NaLiSeO4 (I-4) by GGA-PBEsol -> volume 15.0 Å3/atom
Ta-W-Pt compound Ta5WPt2 (P-4m2) by r²SCAN -> volume 17.0 Å3/atom